DFT results

Compound, Case, Theory, Remark, Result
"bare Si(100), with buckled dimers (p(2×2))", "etch step CH2F2(g) → CH2F (on 1 Si) + F (on 1 Si) (CH2F2 breaking its C-F bond), 1.18 nm² cell", r²SCAN+rVV10, "its k-points omit Γ, so the gap may be too wide", "highest occupied level of the slab (before the step, relative to vacuum) -5.35 eV; lowest unoccupied level of the slab (before the step, relative to vacuum) -4.91 eV"
(0001) surface of β-Si3N4 terminated by NH2 (6.0 nm⁻²) and NH (6.0 nm⁻²), "etch step (*N)ZrF3 + HF(g) → *NH + ZrF4(g) (HF breaking the last Zr-N back bond; once the site has reacted with 2 HF; Zr in place of the reacting Si atom; the site also has a dative bond to *NH2), 1.50 nm² cell", r²SCAN+rVV10, -, "highest occupied level of the slab (after the step, with any gaseous product gone, relative to vacuum) -4.28 eV; lowest unoccupied level of the slab (after the step, with any gaseous product gone, relative to vacuum) -0.55 eV; change in the cell's outward dipole (after the step, with any gaseous product gone, from the surface before the step) 0.67 e Å"
α-cristobalite SiO2(101) with 4.9 single silanols per nm², "reaction O-GaMe2* + NH2 → O-GaMe(CH2)* + NH3 (hydrogen abstraction by a radical; following O-H* + GaMe3 → O-GaMe2* + CH4; the grafted Ga is bonded to one O and one OH of the surface), 1.63 nm² cell", r²SCAN+rVV10, -, "highest occupied level of the slab (after the step, with any gaseous product gone, relative to vacuum) -5.97 eV; lowest unoccupied level of the slab (after the step, with any gaseous product gone, relative to vacuum) -2.85 eV; change in the cell's outward dipole (after the step, with any gaseous product gone, from the surface before the step) -0.01 e Å"